| formula | space group | method | density [g/cm^3] | decomposition energy ΔE_d (compound minus competing phases) [meV atom⁻¹] | atomisation energy per atom [eV per atom] | N(E_F) [per eV per atom] |
|---|---|---|---|---|---|---|
| TaSn2 | Fddd | r2SCAN meta-GGA | 10.36 | 47 | 4.82 | 0.51 |